Computed values

formula; space group; system; functional; a [Å]; lattice parameter c [Å]; avg. dopant–NN distance (10 neighbors) [Å]; relative change in mean atomic volume [%]
ZrPtGe; P63mc; Sn substituting for Ge, 1 in 12; r²SCAN; 4.315; 6.770; 2.912; 1.176